orthorhombic EuCuIn$_4$ (Cmcm) by r²SCAN → elastic constant C$_{44}$ 22.9 GPa, elastic constant C$_{55}$ 41.4 GPa, elastic constant C$_{66}$ 24.4 GPa